Formula	Case	Functional	Remark	Result
the reaction cyclo[C(C(C)(CH2))CHCC(C)CHCH]* → CH2C(C)C(CHC)CHCHCC* on Ru(10-11)	-	harmonic transition-state theory on RPBE//rev-vdW-DF2	-	log10 of the forward rate constant in s⁻¹ (200 °C) 8.6; log10 of the forward rate constant in s⁻¹ (300 °C) 9.4; log10 of the forward rate constant in s⁻¹ (400 °C) 10.0; log10 of the backward rate constant in s⁻¹ (300 °C) 3.8
Al(CH$_{3}$)$_{3}$(ads) → Al(CH$_{3}$)$_{2}$(ads) + CH$_{3}$(ads) on Mo(321)	-	harmonic transition-state theory on r²SCAN+rVV10//rev-vdW-DF2	the same calculation in rev-vdW-DF2 missed its lab check on barriers; no saddle was found on the path	log10 of the forward rate constant in s⁻¹ (200 °C) 13.0; log10 of the forward rate constant in s⁻¹ (300 °C) 13.1; log10 of the forward rate constant in s⁻¹ (400 °C) 13.1; log10 of the backward rate constant in s⁻¹ (300 °C, per site at unit coverages) 5.4; log10 of the reaction probability per collision from the gas (300 °C) 0.0
PH$_{2}$* dissociation to PH* + H* at the (211) surface of rhodium	-	harmonic transition-state theory on r²SCAN+rVV10//rev-vdW-DF2	the same calculation in rev-vdW-DF2 missed its lab check on barriers; no saddle, as the path falls straight to the products; the slab's lower magnetic state isn't used	log10 of the forward rate constant in s⁻¹ (200 °C) 13.0; log10 of the forward rate constant in s⁻¹ (300 °C) 13.1; log10 of the forward rate constant in s⁻¹ (400 °C) 13.1; log10 of the backward rate constant in s⁻¹ (300 °C, per site at unit coverages) -1.3
SiHF$_{2}$* dissociation to SiF$_{2}$* + H* at the (111) surface of iridium	-	harmonic transition-state theory on r²SCAN+rVV10//rev-vdW-DF2	the same calculation in rev-vdW-DF2 missed its lab check on barriers; the saddle is mainly another motion than the bond's breaking	log10 of the forward rate constant in s⁻¹ (200 °C) 11.8; log10 of the forward rate constant in s⁻¹ (300 °C) 11.8; log10 of the forward rate constant in s⁻¹ (400 °C) 11.9; log10 of the backward rate constant in s⁻¹ (300 °C, per site at unit coverages) 1.6
reaction AlH(acac)* → Al(acac)* + H* on Al/Ni-terminated NiAl(110)	acac: acetylacetonate	harmonic transition-state theory on optB88-vdW//rev-vdW-DF2	the same calculation in rev-vdW-DF2 missed its lab check on barriers	log10 of the forward rate constant in s⁻¹ (200 °C) 11.8; log10 of the forward rate constant in s⁻¹ (300 °C) 12.1; log10 of the forward rate constant in s⁻¹ (400 °C) 12.3; log10 of the backward rate constant in s⁻¹ (300 °C, per site at unit coverages) 11.6